GGA-PBEsol gives wolframite-type GaTaO4 (+2% biaxial strain in the (010) plane) (remark: doubtful) a reciprocal of the direction-averaged inverse hole effective mass of 2.702 m_e.

MS1 gives NaLi2MoF6 [R-3] (remark: doubtful) a reciprocal of the direction-averaged inverse hole effective mass of 9.302 m_e.